First-principles data

When Cu adsorbed on free-standing single-layer 2H-WSe₂ is calculated with HSE06 (remark: not checked against measurements), the binding energy of the free neutral atom to the sheet (positive if bound) is 0.57 eV. When Cu adsorbed on free-standing single-layer 2H-MoSe₂ is calculated with r2SCAN+rVV10 (remark: not checked against measurements), the binding energy of the free neutral atom to the sheet (positive if bound) is 1.63 eV. When an adatom of Au on free-standing monolayer WS2 (2H) under 2% biaxial compression is calculated with HSE06 (remark: not checked against measurements), the binding energy of the free neutral atom to the sheet (positive if bound) is 0.37 eV. When a lone Se adatom on free-standing Cairo-pentagonal monolayer PdSe₂ is calculated with rev-vdW-DF2 (remark: depends on the cell's size; not checked against measurements), the binding energy of the free neutral atom to the sheet (positive if bound) is 2.15 eV. When O adsorbed on free-standing monolayer 1T-PtSe₂ is calculated with rev-vdW-DF2 (remark: not checked against measurements), the binding energy of the free neutral atom to the sheet (positive if bound) is 3.75 eV. When the adsorbed H atom on suspended monolayer GeS with the puckered, black-phosphorus-like structure is calculated with r2SCAN+rVV10 (remark: not checked against measurements), the binding energy of the free neutral atom to the sheet (positive if bound) is 1.20 eV. We ran rev-vdW-DF2 on Y adsorbed on free-standing monolayer 1T-SnS₂ (remark: depends on the cell's size; not checked against measurements) and found that its binding energy of the free neutral atom to the sheet (positive if bound) is 6.27 eV. When Cl adsorbed on free-standing single-layer 2H-MoTe₂ is calculated with HSE06 (remark: not checked against measurements), the binding energy of the free neutral atom to the sheet (positive if bound) is 1.09 eV.